DFT results

We ran DFT (PBEsol) on TaNb (I41/amd) and found that its volume per atom is 17.6 A^3/atom.

When Cs2GaH4F (P4/mmm) is calculated with HSE06+BSE, the median optical transition energy is 6.263 eV.